RPBE//rev-vdW-DF2 gives adsorbed CH3C(C)C(CC)CHCHCC on Ru(0001) (remark: the same calculation in rev-vdW-DF2 missed its lab check) an energy of formation from CH4(g) and H2(g) of 13.89 eV.